{"formula": "RhPtZn6", "sg": "Fmmm", "xc": "r²SCAN", "4d orbital population per Rh atom (occupied states)": 8.8, "occupied Rh 4d band centre relative to EF [eV]": -2.31, "5d orbital population per Pt atom (occupied states)": 9.3, "occupied Pt 5d band centre relative to EF [eV]": -3.64, "3d orbital population per Zn atom (occupied states)": 10, "occupied Zn 3d band centre relative to EF [eV]": -7.68}
{"formula": "monoclinic Ag₄AuSb", "sg": "Pm", "xc": "r²SCAN", "5p orbital population per Sb atom (occupied states)": 3.7, "occupied Sb 5p band centre relative to EF [eV]": -3.68}
{"formula": "monoclinic AgKNaSb", "sg": "P2₁/m", "xc": "r2SCAN+rVV10", "5p orbital population per Sb atom (occupied states)": 4.5, "band center ε_5p − E_VBM of occupied Sb states [eV]": -1.07}
{"formula": "rhombohedral S₂TbTl", "sg": "R3̄m", "xc": "r2SCAN+rVV10", "6s orbital population per Tl atom (occupied states)": 1.9, "band center ε_6s − E_VBM of occupied Tl states [eV]": -4.59, "6p orbital population per Tl atom (occupied states)": 0.9, "5d orbital population per Tb atom (occupied states)": 1.8, "3p orbital population per S atom (occupied states)": 4.7, "band center ε_3p − E_VBM of occupied S states [eV]": -2.60}
{"formula": "K2CaMgAs2", "sg": "P-4m2", "xc": "r2SCAN+rVV10", "3p orbital population per K atom (occupied states)": 6.0, "band center ε_3p − E_VBM of occupied K states [eV]": -14.13, "4s orbital population per As atom (occupied states)": 1.8, "band center ε_4s − E_VBM of occupied As states [eV]": -8.91, "4p orbital population per As atom (occupied states)": 4.9, "band center ε_4p − E_VBM of occupied As states [eV]": -0.73}
{"formula": "orthorhombic Si(NH₃)₂F₄·2NH₃", "sg": "Cmce", "xc": "r2SCAN+rVV10", "3p orbital population per Si atom (occupied states)": 0.8, "band center ε_3p − E_VBM of occupied Si states [eV]": -5.48, "2p orbital population per N atom (occupied states)": 4.3, "band center ε_2p − E_VBM of occupied N states [eV]": -4.24, "1s orbital population per H atom (occupied states)": 0.5, "band center ε_1s − E_VBM of occupied H states [eV]": -5.58}
{"formula": "C11H14N2O5", "sg": "P-1", "xc": "r2SCAN+rVV10", "2p orbital population per N atom (occupied states)": 2.8, "band center ε_2p − E_VBM of occupied N states [eV]": -5.75}
{"formula": "K4AuOBr", "sg": "Cmcm", "xc": "r2SCAN+rVV10", "3p orbital population per K atom (occupied states)": 6.0, "band center ε_3p − E_VBM of occupied K states [eV]": -14.07, "5d orbital population per Au atom (occupied states)": 9.9, "band center ε_5d − E_VBM of occupied Au states [eV]": -3.40, "2p orbital population per O atom (occupied states)": 5.4, "band center ε_2p − E_VBM of occupied O states [eV]": -0.51}